Calculated properties

* BaSrTi2O6 in Imm2: rigid-ion Morse (force field) (remark: doubtful) mixing energy relative to BaTiO3 and SrTiO3 in the Amm2 structure 5.878 meV/atom